the gas-phase reaction CuBr2 → CuBr + Br | PBE0-D3(BJ) | Cu-Br bond length to the leaving ligand in the reactant: 2.177 angstrom | total Mayer-Wiberg bond order to the leaving ligand: 0.72 | relaxed force constant of the breaking bond: 220 N/m | q_Bader(leaving ligand) in the reactant: -0.38 e | electronic dissociation energy with fragments kept at their geometries in the reactant: 228 kJ mol⁻¹